Computed values

We ran HSE06 on r²SCAN geometries on an O atom (bonded to 3 In and 1 Zn at 2.10 to 2.28 Å) in amorphous InGaZnO₄ cooled from the melt at 270 K/ps (defect-free quenched configuration #2) (remark: such values missed their lab check; a learned potential made the glass) and found that its ¹⁷O C_Q is -3.57 MHz.